| compound | system | theory | remark | E_ads before reaction (negative = bound) [eV] | ΔE_rxn (separated reactants → separated products) [eV] | overall reaction energy at the most favourable site found (isolated reactants → isolated products) [eV] | net energy change for adsorption plus surface reaction, starting from separated reactants and excluding product desorption [eV] | desorption energy of the gas-phase product [eV] |
|---|---|---|---|---|---|---|---|---|
| α-cristobalite SiO2(101) with 4.9 single silanols per nm² | reaction O-TaCl2(OH)2* + H2O → O-TaCl(OH)3* + HCl (co-reactant's ligand exchange; following O-H* + TaCl5 → O-TaCl4* + HCl and then O-TaCl4* + H2O → O-TaCl3(OH)* + HCl and then O-TaCl3(OH)* + H2O → O-TaCl2(OH)2* + HCl; the grafted Ta is bonded to one O and one OH of the surface), 1.63 nm² cell | HSE06-D3(BJ)//r²SCAN+rVV10 | not checked against measurements | -0.81 | 0.56 | 0.17 | 0.00 | 0.56 |